Computed values

| crystal | system | method | remark | result |
|---|---|---|---|---|
| reaction PH* → H* + P* on Al/Cu-terminated η2-CuAl(001) (axes b < c < a) | - | r2SCAN+rVV10//rev-vdW-DF2 | the same calculation in rev-vdW-DF2 missed its lab check | forward activation barrier from the adsorbed reactant 0.49 eV |
| initially uncovered monoclinic-phase WO<sub>3</sub> (001) facet following adsorption of 5.5 HF per square nanometre | surface unit cell of 1.08 nm² | HSE06//r2SCAN+rVV10 | - | energy of the highest occupied electronic state in the slab's upper half, with the vacuum level at zero -9.11 eV; LUMO energy of the top half of the slab with respect to the vacuum level -5.99 eV |
| HfF<sub>4</sub> (100) with one HfF<sub>4</sub> unit added | reaction Hf* + 4 F* + 4 C2H6(g) → Hf(C2H5)4(g) + 4 HF(g) at the added Hf atom (originally bonded to 6 F), surface unit cell of 1.52 nm² | rev-vdW-DF2//r2SCAN+rVV10 | r2SCAN+rVV10 missed its lab check on which materials etch | ΔE<sub>rxn</sub> per atom removed (overall reaction) 11.28 eV |
| amorphous In-Zn oxide (In:Zn = 1:5) | O atom (neighbours Zn at 1.88 Å (which has 4 O), Zn at 1.90 Å (4 O), Zn at 1.94 Å (4 O)), defect-free, quenched sample 6, 1 eV broadening, energy scale calibrated to ZnO's measured peak | LAK with a full core hole on r2SCAN geometries | not checked against measurements; a learned potential made the glass | σ<sub>peak</sub> (O K-edge absorption, 1st of 3 peaks) 0.93 Mb; O K-edge XAS intensity at the top of peak 2 of 3 (as a cross section) 0.57 Mb; σ<sub>abs</sub> at the 3rd of 3 O K-edge peaks 0.55 Mb |